r2SCAN gives the (001) surface of NaMnO4 (I41/a) an ionisation energy IE at the slab's level of DFT of 8.13 eV and an electron affinity calculated with the slab's functional of 6.39 eV.